Calculated properties

Within r2SCAN+rVV10, P63/mmc Mg(0001) on F-43m BP(111)A, fit 3 is found to have a shortest nearest-neighbour distance across the interface of 2.42 Å.
Within r2SCAN+rVV10, a film of GeSb<sub>2</sub>Te<sub>4</sub>(0001) on GeSe(001) is found to have an ideal work of separation of 0.259 J/m^2, a shortest nearest-neighbour distance across the interface of 3.20 Å and an interface dipole barrier of -0.0742 eV.
Within r2SCAN+rVV10 with HSE06 band edges, 1L-HgI<sub>2</sub>/1L-MoSi<sub>2</sub>N<sub>4</sub> (remark: this method failed a lab check: barrier for holes) is found to have a VBO (MoSi<sub>2</sub>N<sub>4</sub> − HgI<sub>2</sub>) of 0.494 eV.
P4/nmm LaOF(101) on F-43m BeS(111)B, fit 2 was studied in r2SCAN+rVV10, where its ideal work of separation equals 1.14 J/m^2, its shortest nearest-neighbour distance across the interface equals 1.49 Å and its interface dipole barrier equals -1.80 eV.
an AuI(001)/Sr<sub>2</sub>TiO<sub>4</sub>(001) stack was studied in r2SCAN+rVV10 with HSE06 band edges, where its VBO (AuI − Sr<sub>2</sub>TiO<sub>4</sub>) equals 0.609 eV and its CBO (AuI − Sr<sub>2</sub>TiO<sub>4</sub>) equals -0.824 eV.
P6/mmm LaGa2(10-12) on F-43m ErNiSb(110) was studied in r2SCAN+rVV10, where its shortest nearest-neighbour distance across the interface equals 2.30 Å and its interface dipole barrier equals 0.427 eV.
a SrTe(100)/SiC(100) [F-43m] stack was studied in r2SCAN+rVV10 with HSE06 band edges, where its VBO (SrTe − SiC) equals -0.294 eV and its CBO (SrTe − SiC) equals -0.320 eV.
Within r2SCAN linear response, MnCoAl (I4mm) (transition: Curie) is found to have a mean-field Curie temperature from linear-response theory of 1569 K, a Curie-Weiss temperature from linear response of 576 K, a magnon bandwidth from linear-response theory of 1001 meV and a spin-wave stiffness D from linear response of 352 meV Å².
a Ca<sub>3</sub>AsN(110)/YPO<sub>4</sub>(100) stack was studied in r2SCAN+rVV10 with HSE06 band edges, where its VBO (Ca<sub>3</sub>AsN − YPO<sub>4</sub>) equals 5.38 eV and its CBO (Ca<sub>3</sub>AsN − YPO<sub>4</sub>) equals -0.861 eV.
a SiO<sub>2</sub>(101) [I-42d]/As<sub>2</sub>O<sub>5</sub>(101) stack, coincidence cell 2 was studied in r2SCAN+rVV10 with HSE06 band edges, where its VBO (SiO<sub>2</sub> − As<sub>2</sub>O<sub>5</sub>) equals -0.630 eV and its CBO (SiO<sub>2</sub> − As<sub>2</sub>O<sub>5</sub>) equals 3.41 eV.
P-3m1 Ta2C(10-10) on Cm B4C(010) was studied in r2SCAN+rVV10 (remark: this method failed a lab check: work of separation), where its ideal work of separation equals 4.89 J/m^2.
Ni<sub>3</sub>P(110)/Sr<sub>4</sub>P<sub>2</sub>O(110) was studied in r2SCAN+rVV10 with HSE06 band edges (remark: this method failed a lab check: a barrier's change between two metals on one substrate), where its E<sub>c</sub> − E<sub>F</sub> at the interface equals 1.31 eV and its E<sub>F</sub> − E<sub>v</sub> at the interface equals 0.594 eV.